Computed values

With r2SCAN+rVV10, we obtain for 1T-ZrS₂ monolayer, free-standing, with one top-side S point vacancy and one Cu atom (remark: not checked against measurements) an activation energy for passing through the sheet from above, starting from the landing site of 1.37 eV and a ΔE‡ for upward passage through the sheet, relative to the landing site on the lower face of 1.20 eV.